- clean TiN(100), C atom (bonded to N and 2 C; 3.3 Å above the adsorbate-free surface's top heavy atom) of intact adsorbed benzotriazole, adsorbed at an areal density of 0.86/nm²: PBEsol ΔSCF on r2SCAN+rVV10 geometries (remark: its lab check passed, but had no case like this) binding energy Eb of the carbon 1s level with respect to the Fermi energy after calibration to one experimental line 286.08 eV
- Si(100)-(2×1), with one Cl on each dimer atom, C atom (in C2H4O; bonded to 3 H and C) of reacted MeCHO (inserted into a surface Si-Si bond), coverage 0.85 per nm²: HSE06 ΔSCF on r2SCAN+rVV10 geometries (remark: other products may be lower) EB(C 1s) (adsorbate-free surface E_vac = 0, calibrated to one experimental line) 289.92 eV
- pristine (010) facet of β-phase Ga2O3, C atom (in C5H7O2; bonded to H and 2 C) of reacted acetylacetone (enol) (split into C5H7O2 (on Ga) and H (on O)), adsorbed at an areal density of 0.73/nm²: r2SCAN ΔSCF on r2SCAN+rVV10 geometries (remark: its lab check passed, but had no case like this; the surface is metastable, as it has a lower form; other products may be lower) EB(C 1s) (adsorbate-free surface E_vac = 0, calibrated to one experimental line) 290.63 eV
- clean monoclinic HfO2(-111) slab, C atom (bonded to 3 C and Ru; one of 2 alike) of intact adsorbed Ru(EtCp)2, adsorbed at an areal density of 0.76/nm²: r2SCAN ΔSCF on r2SCAN+rVV10 geometries (remark: its lab check passed, but had no case like this) EB(C 1s) (adsorbate-free surface E_vac = 0, calibrated to one experimental line) 290.15 eV